First-principles data

| crystal | symmetry | theory | reflection dip wavelength λ_dip [nm] | reflectivity at the bottom of the spectral dip [%] |
|---|---|---|---|---|
| SrPt2InSi | P4/nmm | DFT-r2SCAN | 550 | 56 |
| YPdAu2 | Fmmm | DFT-r2SCAN | 520 | 42 |
| YMgAgZn | F-43m | DFT-r2SCAN | 530 | 30 |
| TiCo2Cu | Fm-3m | DFT-r2SCAN | 630 | 50 |
| Hg2UCl5 | I4/mmm | r2SCAN+rVV10 | 410 | 11 |
| MgNiSn | P4/nmm | DFT-r2SCAN | 530 | 30 |
| MgRu2Si | Fm-3m | DFT-r2SCAN | 570 | 24 |
| LaZr2Ga2 | I4/mmm | DFT-r2SCAN | 660 | 42 |